First-principles data

hafnium oxide (Pca2₁), hafnium-site indium, charge +1, spin 1, about C1 symmetry, nucleus: O with 2 Hf at 2.12 to 2.18 Å, 1 In at 2.33 Å and 1 O at 2.42 Å, with the most spin; r2SCAN on HSE06 geometries (remark: a lower, rearranged state exists; the electron may be partly the host's own); ¹⁷O quadrupole coupling constant: -9.88 MHz; net spin within the atom's Voronoi cell: 0.619 electrons